{"compound": "strontium tin ruthenium oxide (Sr2SnRuO6)", "space_group": "No. 12", "method": "r2SCAN-L", "computed band gap [eV]": 0.0}